Within DFT-PBEsol, La4Se3S3 [Pm] (superlattice with 1/1 periodicity) is found to have a mean Se–neighbor distance (4 nearest neighbors) of 2.983 Å and a mean S–neighbor distance (4 nearest neighbors) of 2.960 Å.
Y2SrSe2S2 [P2/m] (superlattice with 3/3 periodicity) was studied in hybrid DFT (HSE06), where its mean Se–neighbor distance (4 nearest neighbors) equals 2.914 Å and its mean S–neighbor distance (4 nearest neighbors) equals 2.819 Å.